When AlGe3Ni4Y2 (P-4m2) (under uniaxial strain of -3% in the [100] direction) is calculated with HISS, the calculated bandgap is 0.00 eV. We ran GW (G0W0 from r2SCAN) on S2SeTeZn4 (Pm) and found that its calculated bandgap is 1.90 eV. When Pu2Pt2In (P4/mbm) is calculated with DFT-r2SCAN (remark: not the ground state), the formation energy per atom is -1.00 eV per atom. We ran DFT-PBEsol on Sn2MgO3 (Pmn21) (+1% biaxial strain in the (001) plane) and found that its strong-absorption edge at α = 10 × 10⁴ cm⁻¹ is 1.448 eV, its reflectance at 589 nm is 28.43 %, its refractive index at 589 nm is 3.036, its k (589 nm) is 0.824, its refractive index at 193 nm is 1.552 and its k (193 nm) is 1.116.